Task: estimate the r2SCAN result for YCo3B (Pm-3m).
Answer: largest atomic moment 1.10 μB, magnetisation 0.00 T, size of the spin polarisation at Fermi level 0.0 % and lead of parallel spins over the best other order -7 meV per magnetic atom

Task: estimate the PBE result for TlFeF4 (Ama2).
Answer: largest atomic moment 3.72 μB, magnetisation 0.00 T and lead of parallel spins over the best other order -86 meV per magnetic atom

Q: What does r2SCAN give for Cs2ZnCo2S4 (P4_2/nnm)?
A: The largest atomic moment is 2.29 μB, the magnetisation is 0.00 T and the lead of parallel spins over the best other order is -97 meV per magnetic atom.

Q: What does r2SCAN give for LiFe4HfN5 (Cm)?
A: The largest atomic moment is 3.21 μB and the magnetisation is 0.00 T.

Q: What does PBE give for La4Eu3Rh4Te5 (R-3m)?
A: The largest atomic moment is 6.81 μB, the magnetisation is 0.51 T, the size of the spin polarisation at Fermi level is 84 % and the lead of parallel spins over the best other order is 7 meV per magnetic atom.

Q: What does r²SCAN+U give for orthorhombic perovskite sodium trifluoromanganate?
A: The largest atomic moment is 4.25 μB, the magnetisation is 0.00 T and the lead of parallel spins over the best other order is -22 meV per magnetic atom.

Task: estimate the r²SCAN+U result for LiNiCr(BO3)2 (R3).
Answer: largest atomic moment 2.43 μB, magnetisation 0.12 T and lead of parallel spins over the best other order -17.9 meV per magnetic atom

Q: What does PBE give for CuCrOCl2 (C2/c)?
A: The largest atomic moment is 2.40 μB, the magnetisation is 0.40 T, the size of the spin polarisation at Fermi level is 100 % and the lead of parallel spins over the best other order is 4 meV per magnetic atom.

Task: estimate the r2SCAN result for VMo2S4 (P-1).
Answer: largest atomic moment 2.12 μB, magnetisation 0.00 T and lead of parallel spins over the best other order -162 meV per magnetic atom

Task: estimate the r²SCAN+U result for V(P2)(SO4) (P4/n).
Answer: largest atomic moment 2.08 μB, magnetisation 0.00 T and lead of parallel spins over the best other order -22.5 meV per magnetic atom

Task: estimate the r²SCAN+U result for LiV(PO4)F (P-1) (remark: the magnetic order is undecided).
Answer: largest atomic moment 1.56 μB, magnetisation 0.27 T and lead of parallel spins over the best other order 0.0 meV per magnetic atom

Q: What does r²SCAN+U give for Fe2VO4F2 (P4_2/mnm)?
A: The largest atomic moment is 3.89 μB, the magnetisation is 0.00 T and the lead of parallel spins over the best other order is -107 meV per magnetic atom.